Simulation summary

r²SCAN on r²SCAN+rVV10 geometries run on amorphous HfO2 surface at a coverage of 6.7 OH per nm², Si atom (bonded to 4 Br, and to 2 O of the surface) of intact adsorbed SiBr4, coverage 0.84 per nm² (remark: one small patch, and a learned potential made the glass; at best metastable, as a reacted form is lower) finished: ground-state QTAIM charge of Si = 2.72 e, Bader charge of Si with the core hole (hole charge included) = 1.94 e, adsorbate Bader electron gain in the core-hole state (overstates charge transfer) = 0.37